Computed values

Q: What does r2SCAN+rVV10 give for a Si dangling bond (back-bonded to two Ge and one O) near the HfO2/SiO2/Si0.75Ge0.25(001) interface with Si0.75Ge0.25 strained to Si (0.4 Å into the Si0.75Ge0.25 from interface 4, the lower (001) face of Si0.75Ge0.25 against SiO2, total charge 0, reaction: among the atoms of Si-H + HCl, a step that breaks Si-H, O-H and Hf-Cl and forms Si-Cl and H-H) (remark: one path at one site in one model; the products have a lower arrangement; not checked against measurements)?
A: The E_final − [E(isolated neutral passivated site) + E(HCl, gas)] is -0.80 eV.